Computed values

According to HSE06 on r2SCAN geometries, an O vacancy (charge +1; the missing O was bonded to 2 Ga and 1 Zn; nearest metals Zn at 1.9 Å, Ga at 2.1 Å, Ga at 2.3 Å, Ga at 3.2 Å and Zn at 3.2 Å) in amorphous Ga-Zn oxide (Ga:Zn = 1:1) (remark: not checked against measurements; a learned potential made the glass; it may ionize in a larger cell; this form is never the stable one in HSE06) has a square root of the second central moment of the full EPR spectrum due to In, Ga and H hyperfine interactions of 6.7 mT, an overall ESR hyperfine broadening from In, Ga and H nuclei (standard deviation σ, single dominant nucleus excluded) of 5.6 mT and a normalized participation ratio of the spin density (~160-atom cell) of 0.048.
According to r2SCAN on r2SCAN+rVV10 geometries, a surface Si atom (bonded to 3 O, and to N of the adsorbate; 1.5 Å below the adsorbate-free surface's top heavy atom) beside reacted Zr(NEtMe)4 (split into C9H24N3Zr (on O and Si) and C3H8N (on Si)) on dried amorphous SiO2, with strained, exposed Si and 1.4 free OH per nm² (coverage 0.69 per nm²) (remark: one small patch, and a learned potential made the glass; the surface is metastable, as it has a lower form; other products may be lower) has a ground-state QTAIM charge of Si of 3.18 e and a Bader charge on core-ionised Si, counting the hole's positive charge of 3.29 e.
At the r2SCAN+rVV10 level, the reaction [C4H9S]* + Hf(NMe2)4 → NMe2* + [C4H9S]Hf(NMe2)3 (Hf(NMe2)4 = tetrakis(dimethylamido)hafnium) at a full inhibitor layer of butanethiol (bound by BuSH → C4H9S* + ½ H2; 5.6 per nm²), less one molecule per cell, on bare Cu(110) (1.08 nm² cell) (remark: not checked against measurements; a higher saddle may lie on the way; a surface atom is drawn up, over an unknown barrier; an inhibitor lifts off the surface, over an unknown barrier; from a constrained structure, not a true saddle; the true top may be higher) shows a ΔETS (vs. separated reactants) of 1.70 eV and a barrier height measured from the adsorbed state of 2.50 eV.
At the r2SCAN+rVV10 level, the band of the Si-Cl stretch of Cl bonded to Si (one mode per cell) at the reacting site before the step H(g) + Cl* → HCl(g) (at a surface Si atom) on Cl-covered Si(001)-2×1 (2.4 nm² cell) shows a bond length averaged over the stretching bonds of 2.057 Å and a longitudinal interatomic force constant (Cartesian IFC) of the bond of 14.9 eV/Å².